Crystal & Space group & System & Theory & Result \\
\hline
cubic Co5Al3 & Im-3m & - & LDA (VWN) & net spin moment 0.40 μ_B/atom \\
cubic TiTaWPt & F-43m & - & GGA-PBEsol & B_0 239 GPa \\
rhombohedral NiF3 & R-3c & - & HSE & V/N 11.3 Å^3/atom \\
orthorhombic SrPd2In5 & Immm & - & MACE-MPA-0 (machine-learned potential) & formation enthalpy -0.47 eV atom⁻¹ \\
cubic Ca4Fe & Pm-3m & keeping the Ca4Pt lattice & GGA-PBEsol & wavenumber of the lowest-lying optical phonon at the Brillouin zone centre (negative if imaginary) 53.12 1/cm \\
tetragonal Rb2PoBr6 & I4/m & - & GGA-PBEsol & elastic stiffness c13 8.66 GPa; elastic stiffness c33 17.15 GPa; elastic stiffness c44 3.60 GPa; Poisson's ratio (Voigt–Reuss–Hill average) 0.338; polycrystalline longitudinal sound velocity 1.910 km/s; polycrystalline shear wave velocity 0.944 km/s \\
NaSrTlCl6 & P312 & - & HISS & calculated lowest direct bandgap 3.987 eV \\
tetragonal SrCuBiF & P4/nmm & - & MS-PBEl & D(E) averaged from about 0.2 eV below to about 0.2 eV above E_F 0.188 states/eV per atom \\